Computed values

With HSE06 on r²SCAN geometries, we obtain for an O atom (neighbours Ga at 1.85 Å (which has 4 O), Zn at 1.89 Å (3 O), Zn at 1.97 Å (4 O); 2.65 Å from the defect) at interstitial H (charge 0; as H on metal; nearest metals Zn at 1.7 Å, Zn at 1.7 Å, Ga at 3.1 Å, Ga at 3.2 Å and Zn at 3.4 Å) in InGaZnO4 in the amorphous state (remark: a learned potential made the glass; the structure isn't a minimum in HSE06; this form is never the stable one in HSE06) a s-projected atomic spin population (PAW sphere) of 0.002 electrons and a p-orbital spin population in the atom's PAW sphere of 0.107 electrons.
Calculations on an H atom (neighbours Ga at 1.57 Å (which has 3 O); nearest O at 2.78 and 2.79 Å) at an O vacancy holding one H (charge 0; as H on metal; the missing O was bonded to 1 Ga and 3 Zn; nearest metals Ga at 1.9 Å, Zn at 2.4 Å, Zn at 2.6 Å, Ga at 2.8 Å and Zn at 2.9 Å) in a-GaZnO (Ga:Zn = 1:1) with LAK on r²SCAN geometries (remark: a learned potential made the glass; this form is never the stable one in HSE06) yield a s-projected atomic spin population (PAW sphere) of 0.003 electrons.
Calculations on an O atom (neighbours In at 2.07 Å (which has 5 O), In at 2.09 Å (5 O), In at 2.24 Å (5 O); 3.09 Å from the defect) at an O vacancy holding two H (charge +1; as H2; the missing O was bonded to 2 In, 1 Ga and 1 Zn; nearest metals Zn at 2.3 Å, In at 2.3 Å, In at 2.5 Å, Ga at 2.5 Å and In at 3.3 Å) in amorphous indium gallium zinc oxide with an atomic ratio of In:Ga:Zn = 1:2:1 with LAK on r²SCAN geometries (remark: a learned potential made the glass; this form is never the stable one in HSE06) yield a s-projected atomic spin population (PAW sphere) of 0.002 electrons and a p-orbital spin population in the atom's PAW sphere of 0.041 electrons.
With DFT-r2SCAN, we obtain for an H atom (neighbours Zn at 1.76 Å (which has 4 O), Zn at 1.85 Å (4 O); nearest O at 2.41 and 2.43 Å) with the most spin in its sphere at interstitial H (charge 0; as H on metal; nearest metals Zn at 1.8 Å, Zn at 1.8 Å, In at 3.6 Å, In at 3.6 Å and Zn at 3.6 Å) in amorphous In-Zn oxide (In:Zn = 1:1) (remark: a learned potential made the glass; this form is never the stable one in HSE06) a s-projected atomic spin population (PAW sphere) of 0.210 electrons.
With LAK on r²SCAN geometries, we obtain for an O atom (neighbours Zn at 1.98 Å (which has 5 O), Zn at 2.00 Å (4 O), Zn at 2.01 Å (4 O), Zn at 2.01 Å (4 O); 2.49 Å from the defect) at interstitial H (charge 0; as H on metal; nearest metals Zn at 1.8 Å, Zn at 1.8 Å, Zn at 2.7 Å, Zn at 2.9 Å and Zn at 2.9 Å) in amorphous Ga-Zn oxide (Ga:Zn = 1:5) (remark: a learned potential made the glass; this form is never the stable one in HSE06) a s-projected atomic spin population (PAW sphere) of 0.004 electrons and a p-orbital spin population in the atom's PAW sphere of 0.114 electrons.
With HSE06 on r²SCAN geometries, we obtain for a Zn atom (neighbours O at 1.98, 1.98, 2.00 and 2.27 Å; nearest metal Ga at 2.83 Å; 2.04 Å from the defect) at an O vacancy (charge +1; the missing O was bonded to 1 In and 2 Zn; nearest metals Zn at 2.0 Å, Zn at 2.3 Å, In at 2.3 Å, Ga at 3.3 Å and Ga at 3.5 Å) in amorphous indium gallium zinc oxide with an atomic ratio of In:Ga:Zn = 1:1:2 (remark: a learned potential made the glass; it may ionize in a larger cell; this form is never the stable one in HSE06) a s-projected atomic spin population (PAW sphere) of 0.015 electrons, a p-orbital spin population in the atom's PAW sphere of 0.005 electrons and a d spin density integrated over the atom's PAW sphere of 0.002 electrons.
Calculations on a Ga atom (neighbours O at 1.83, 1.83 and 1.87 Å; nearest metal Ga at 2.82 Å; 2.0 Å from the defect) with the most spin in its sphere at an O vacancy holding one H (charge 0; as H on metal; the missing O was bonded to 3 Ga; nearest metals Ga at 1.7 Å, Ga at 2.0 Å, Ga at 2.2 Å, Ga at 3.0 Å and Ga at 3.4 Å) in amorphous Ga2O3 with DFT-r2SCAN (remark: a learned potential made the glass; this form is never the stable one in HSE06) yield a s-projected atomic spin population (PAW sphere) of 0.074 electrons, a p-orbital spin population in the atom's PAW sphere of 0.076 electrons and a d spin density integrated over the atom's PAW sphere of 0.015 electrons.